DFT results

## AsLuPd (space group F-43m)
r²SCAN results
density ρ: 9.67 g/cm3
E_coh: 4.92 eV/atom
DOS at the Fermi level: 0.00 per eV per atom

## PtZr (space group Cmcm)
GGA-PBE results
net spin moment: 0.00 μB/atom

## C2WY (space group Pnma)
r²SCAN results
density ρ: 9.46 g/cm3
energy relative to competing phases: 6 meV atom⁻¹
E_coh: 7.21 eV/atom
DOS at the Fermi level: 0.28 per eV per atom

## Na4Ni5O10 (space group C2/m)
r²SCAN+U results
atomic volume: 10.2 Å^3/atom

## dichromium pentoxide (space group C2/c), element: Li
r²SCAN+U results
average binding energy of interstitial Li: 3.91 eV/atom
average lithium insertion voltage: 3.91 V
ΔV/V0 on Li insertion: 1.5 %
lithium atoms accommodated per host formula unit: 0.5
energy above competing phases after full Li insertion: 81 meV atom⁻¹

## TlSbTe2 (space group R-3m)
HSE results
theoretical minimum direct band gap: 0.32 eV

## Ce2Co3Si5 (space group Ibam)
r²SCAN results
atomic volume: 15.1 Å^3/atom

## rubidium hexafluorocobaltate(III) (space group Fm-3m), non-spin-polarized
r²SCAN+U results
density ρ: 4.07 g/cm3

## bismuth oxytelluride (space group I4/mmm)
HSE results
theoretical minimum direct band gap: 1.72 eV
bandgap calculated with spin–orbit coupling (SOC): 0.10 eV

## BCu2I5 (space group P1), non-spin-polarized
HSE06+D3 results
theoretical bandgap energy: 3.06 eV

## Au2Ho6Ir (space group P-62m)
PBEsol, harmonic results
minimum PBEsol ω_opt at Γ (< 0 if imaginary): 43 cm⁻¹
PBEsol wavenumber of the highest mode at q = 0 with no LO-TO correction: 153 cm⁻¹
lowest cell-doubling zone-boundary phonon frequency from PBEsol (imaginary frequencies given as negative): 5 cm⁻¹
upper edge of the PBEsol phonon spectrum: 153 cm⁻¹

## AgAsF6 (space group Fm-3m)
r²SCAN results
atomic volume: 18.1 Å^3/atom

## Al2CoZr (space group Cmcm)
r²SCAN results
density ρ: 5.44 g/cm3
energy relative to competing phases: 23 meV atom⁻¹
E_coh: 4.94 eV/atom
DOS at the Fermi level: 0.51 per eV per atom

## Li2(N3)Cl (space group P-4m2)
GGA-PBE results
shear modulus of elasticity: 6 GPa
elastic modulus (E): 17 GPa

## BaFSbTc (space group P4/nmm)
r²SCAN results
formation energy: -1.79 eV/atom

## BaSnTl (space group P63/mmc)
r²SCAN results
net spin moment: 0.00 μB/atom

## La2GeTe (space group P63/mmc)
r²SCAN results
formation energy: -1.47 eV/atom

## AlLi5S4 (space group P21/m)
r²SCANh results
theoretical minimum direct band gap: 4.97 eV
density ρ: 1.90 g/cm3
energy relative to competing phases: 10 meV atom⁻¹

## Cu2I6InNa (space group R3)
r²SCAN+rVV10 results
net spin moment: 0.00 μB/atom

## AlLiO3V (space group C2/m)
r²SCAN results
density ρ: 4.14 g/cm3
energy relative to competing phases: 59 meV atom⁻¹
E_coh: 5.74 eV/atom

## TiI2F2 (space group R3)
HSE results
theoretical minimum direct band gap: 2.03 eV

## LiMgPdSb (space group F-43m)
r²SCAN results
formation energy: -0.61 eV/atom

## AgI2O6 (space group P21)
r²SCAN+rVV10 results
net spin moment: 0.00 μB/atom

## thallium cadmium triiodide (space group R3c)
r²SCAN+rVV10 results
net spin moment: 0.00 μB/atom

## NbRh2Zn (space group Pmmn), non-spin-polarized
r²SCAN results
density ρ: 10.36 g/cm3
E_coh: 5.22 eV/atom
DOS at the Fermi level: 0.573 per eV per atom

## PdRb2S6 (space group P42/m), gap: HSE06, wavelength: 589, thickness: 500
r²SCAN+rVV10 with independent particles and HSE06's gap, at long wavelengths results
static refractive index in the independent-particle approximation: 2.34
zero-frequency birefringence at the independent-particle level: 0.096

## LaH(CN2) (space group Cmcm)
r²SCAN+rVV10 results
net spin moment: 0.00 μB/atom

## GeHgK2Se4 (space group I-42m)
r²SCAN results
net spin moment: 0.00 μB/atom

## CoNiO6Tc2 (space group R-3)
r²SCAN+rVV10 results
theoretical minimum direct band gap: 1.50 eV

## CmHBr2 (space group P63/mmc)
r²SCAN+rVV10 results
density ρ: 7.31 g/cm3
energy relative to competing phases: -54 meV atom⁻¹
E_coh: 4.02 eV/atom

## B4ClZr5 (space group P-3m1)
GGA-PBE results
formation energy: -0.86 eV/atom

## AgLaO3 (space group Pbcm)
GGA-PBE results
atomic volume: 15.3 Å^3/atom